Simulation summary

| compound | symmetry | system | functional | result | experiment |
|---|---|---|---|---|---|
| Si5C4Ge | Imm2 | -2% uniaxial strain along [010] | DFT-PBEsol | density of states within about 0.2 eV of the Fermi level 0.089 states/eV per atom; energy relative to the unstrained cell 4.021 meV/atom; uniaxial stress, positive in tension -5.438 GPa | - |
| monoclinic Pt₃NiSi₄ | Pm | +2.4% equibiaxial strain in (001) | MACE-MPA-0 (machine-learned potential) | volume 14.8 Å³ per atom | - |
| hexagonal MoWS₂Se₂ | P6̄m2 | +3% equibiaxial strain in (0001) | vdW-DF | energy relative to the unstrained cell 24.35 meV/atom; mean in-plane stress, positive in tension 5.759 GPa | - |
| cubic germanium nitride | I4̄3d | at 2 GPa | DFT-PBEsol | lattice constant a 6.784 Å; density 5.826 g/cm³; mean distance to the nearest neighbour 1.843 Å; shortest distance from Ge to its first shell of neighbours 1.843 Å; longest distance from Ge to its first shell of neighbours 1.843 Å; change in volume -1.026 % | Ge3N4 (hexagonal) at ambient pressure: density = 5.25 g/cm³ (powder, 298 K) |